DFT results

At the DFT-r2SCAN level, PbSnCSe [R3m] (at 2 GPa) shows an a of 3.823 Å, a lattice parameter c of 24.71 Å, a ρ of 6.642 g cm⁻³, an average nearest-neighbour interatomic distance of 2.292 Å and a mean first-shell distance at the Sn site of 2.042 Å.
At the DFT-PBE level, WMo [Cmmm] (-1.5% biaxial strain in the (010) plane) shows an a of 3.119 Å, a b-axis lattice constant of 4.549 Å, a lattice parameter c of 4.419 Å, a ρ of 14.82 g cm⁻³, an average nearest-neighbour interatomic distance of 2.705 Å and a shortest bond length from W to its first coordination sphere of 2.705 Å.